First-principles data

Sr₂NiO₂Cl₂ (I4/mmm), treated as non-magnetic / LDA (remark: doubtful: it includes the strain energy of another functional's geometry) / energy with respect to the ferromagnetically initialized state: 23.93 meV per Ni atom